Computed values

[DFT-HSE06] GaP, oxygen–silicon complex (O_P–Si_Ga), charge -1, spin 1/2, about C1 symmetry, nucleus: Ga with 4 P at 2.37 to 2.39 Å, 4.25 Å from the atom with the most spin (remark: this charge is never the stable one; the isotropic part lacks core polarization): isotropic ⁶⁹Ga hyperfine coupling a = 195 MHz, axial ⁶⁹Ga hyperfine coupling b (A∥ = a + 2b) = 4.96 MHz
[DD-PBE0 on HSE06 geometries] GaN, calcium–sulfur complex (Ca_Ga–S_N), charge +1, spin 1/2, about Cs symmetry, nucleus: Ga with 4 N at 1.93 to 1.95 Å, 4.64 Å from the atom with the most spin, mean of 2 alike (remark: the isotropic part lacks core polarization): isotropic ⁶⁹Ga hyperfine coupling a = -7.01 MHz, axial ⁶⁹Ga hyperfine coupling b (A∥ = a + 2b) = 3.33 MHz
[DD-PBE0 on HSE06 geometries] β-Ga2O3, calcium–iron complex (Ca_Ga–Fe_Ga), charge +1, spin 3/2, on the Ga site with 6 O at a mean 2.00 Å and the Ga site with 6 O at a mean 2.00 Å, about C1 symmetry, nucleus: Ga with 6 O at 1.91 to 2.11 Å, 3.06 Å from the atom with the most spin (remark: the ground state is unsure; the isotropic part lacks core polarization): isotropic ⁶⁹Ga hyperfine coupling a = 6.94 MHz, axial ⁶⁹Ga hyperfine coupling b (A∥ = a + 2b) = 0.92 MHz